{"compound": "AlGa₃P₄", "space_group": "P4̄3m", "system": "nickel-for-gallium substitution (Ni_Ga), 1 in 12", "method": "hybrid DFT (HSE06)", "calculated widest gap near the Fermi level [eV]": 0.905, "calculated gap between filled and empty levels [eV]": 0.713, "net spin moment of the cell [μB]": 3, "largest spin moment on one atom [μB]": 1.424}
{"compound": "PtTe", "space_group": "R3̄m", "system": "antimony-for-platinum substitution (Sb_Pt), 1 in 14", "method": "MS2", "density of states within about 0.4 eV of the Fermi level [states/eV per atom]": 0.465}
{"compound": "2H-SiGe(101̄0) slab", "system": "3.4 Å film, hydrogen-capped", "method": "DFT (PBEsol)", "ionization potential [eV]": 4.80}
{"compound": "C54 titanium disilicide", "space_group": "Fddd", "method": "PET-OMat-S (machine-learned potential)", "energy of formation [eV per atom]": -0.55, "measured": "formation enthalpy = -42.9 kcal/mol (orthorhombic)"}
{"compound": "In6PAs3Sb2", "space_group": "P3m1", "method": "DFT (PBEsol)", "density of states within about 0.4 eV of the Fermi level [states/eV per atom]": 0.483}
{"compound": "sodium thallide (NaTl)", "space_group": "Fd3̄m", "system": "(0 0 1) slab, 11.2 Å film", "method": "DFT (PBE)", "remark": "doubtful: it includes the strain energy of another functional's geometry", "surface energy [J/m²]": 0.33}
{"compound": "GeSi₇", "space_group": "Pm", "system": "neutral missing silicon atom (v_Si) (site 3 of 7), 32-atom cell", "method": "DFT (r2SCAN)", "mean outward shift of the defect site's first shell of neighbours [Å]": -0.144, "largest shift of a host atom [Å]": 0.367}
{"compound": "In₂Ga₃P₅(112̄0) slab", "space_group": "R3m", "system": "4.0 Å film", "method": "PET-OMAD-S+D3(BJ) (machine-learned potential)", "surface energy [J/m²]": 0.88}
{"compound": "Hf₂Zr₂N₃", "space_group": "R3m", "method": "DFT (PBE)", "lowest optical phonon at the zone centre (negative if imaginary) [cm⁻¹]": 36.21}
{"compound": "cobalt (Co)", "system": "(111) surface slab, about 10 Å thick, with Cu for the outermost Co", "method": "DFT (PBE)", "density of states within about 0.2 eV of the Fermi level [states/eV per atom]": 0.841, "spin polarisation near the Fermi level [%]": -59.73, "largest spin moment on one atom [μB]": 1.611}
{"compound": "MgHg2STe2", "space_group": "P3m1", "system": "V substituting for Mg, 1 in 4", "method": "DFT (PBEsol)", "remark": "doubtful: the moment doesn't fit the electron count, so bands are partly filled on this k-mesh", "calculated gap between filled and empty levels [eV]": 0.000}
{"compound": "Li₂CuS₂", "space_group": "P4̄m2", "system": "neutral copper-on-lithium antisite (Cu_Li) (site 1 of 2), under -1.5% of biaxial strain in the (001) plane (on the ordered crystal's own axes), 30-atom cell, from the pure elements", "method": "SevenNet-l3i5 (machine-learned potential)", "defect formation energy [eV]": 1.44}
{"compound": "CdZrSb2", "space_group": "P3m1", "system": "neutral Sb vacancy (8-fold site), 36-atom cell", "method": "DFT (PBE)", "calculated gap between filled and empty levels [eV]": 0.000}
{"compound": "Zn₆S₂Se₃Te", "space_group": "P3m1", "system": "neutral missing zinc atom (v_Zn) (site 5 of 6), 36-atom cell, from the pure elements", "method": "SCAN", "remark": "doubtful: it includes the strain energy of another functional's geometry", "defect formation energy [eV]": 1.75}
{"compound": "Ni₂GeSi", "space_group": "Pmm2", "method": "RPBE", "density of states within about 0.2 eV of the Fermi level [states/eV per atom]": 0.323, "mean Fermi velocity [10⁵ m/s]": 5.741}
{"compound": "PdNiGe2", "space_group": "Pmn21", "system": "(100) surface, 3.5 Å film", "method": "DFT (PBEsol)", "surface energy [J/m²]": 1.31}
{"compound": "IrPt₄", "space_group": "I4/m", "method": "MACE-MPA-0 (machine-learned potential)", "energy of formation [eV per atom]": 0.05}
{"compound": "LaB4C2", "space_group": "Amm2", "system": "neutral La vacancy, 28-atom cell", "method": "DFT (PBE)", "density of states within about 0.4 eV of the Fermi level [states/eV per atom]": 0.065}
{"compound": "hcp rhenium", "system": "neutral interstitial rhenium (Reᵢ), 48-atom cell, from the pure elements", "method": "EAM (force field)", "defect formation energy [eV]": 12.36}
{"compound": "Hf₂ZrSe₆", "space_group": "P3̄m1", "system": "neutral missing selenium atom (v_Se) (site 1 of 3), 36-atom cell", "method": "PBE+D3(BJ)", "mean outward shift of the defect site's first shell of neighbours [Å]": 0.054, "largest shift of a host atom [Å]": 0.054}
{"compound": "Ta₂WMoN₄", "space_group": "P6̄m2", "system": "neutral missing tungsten atom (v_W), 32-atom cell, from the pure elements", "method": "DFT (PBE)", "defect formation energy [eV]": 1.35}
{"compound": "RuCo₂(0001) slab", "space_group": "P3̄m1", "system": "12.5 Å film", "method": "DFT-LDA", "net moment [μB per atom]": 0.94}
{"compound": "LiFe₆Si₄", "space_group": "R3̄m", "method": "DFT (PBEsol)", "density [g/cm³]": 5.937, "mean distance to the nearest neighbour [Å]": 2.379, "lattice constant a [Å]": 4.847, "lattice constant c [Å]": 18.74, "mean distance from Si to its 6 nearest neighbours [Å]": 2.398}
{"compound": "Ga₂TeSe", "system": "free-standing 2D crystal", "method": "DFT (PBEsol)", "remark": "doubtful", "ionization potential [eV]": 5.06}